At the PBEsol level, TiRhAs (F-43m) shows a second-order elastic constant C44 of 78.99 GPa, a Poisson's ratio (Hill) of 0.340, a polycrystalline longitudinal sound velocity of 5.773 km/s, a transverse sound velocity v_t of the polycrystalline aggregate of 2.841 km/s and a θ_D^el of 373.3 K.